First-principles data

1. Si dangling bond (backed by two Si and one O) with added H near the interface of HfO2/SiO2 on Si(001), 0.6 Å deep in Si, interface 1, top SiO2/Si(001) interface: HSE (remark: one site in one model; shallow levels aren't counted; a lower structure may be missing) single stable charge state over the full range of E_F in the Si gap 0.00 e
2. regular Si-Si bond near the SiO2/Si(001) interface (model 2), 0.7 Å inside Si, measured from interface 1, 1 O + 3 Si bonded: r²SCAN (remark: one site in one model; shallow levels aren't counted) single stable charge state over the full range of E_F in the Si gap 0.00 e
3. Si dangling bond (backed by two N and one O) with added F near the interface of Si4O5N2 on Si(001), 4.1 Å from interface 1 on the amorphous Si4O5N2 side: r²SCAN (remark: one site in one model; shallow levels aren't counted; a lower structure may be missing) single stable charge state over the full range of E_F in the Si gap 0.00 e
4. an O vacancy near the interface of Si2N2O on Si(001), 0.5 Å into the amorphous Si2N2O from interface 2, at a site bonded to 2 Si: HSE (remark: one site in one model; shallow levels aren't counted) single stable charge state over the full range of E_F in the Si gap 0.00 e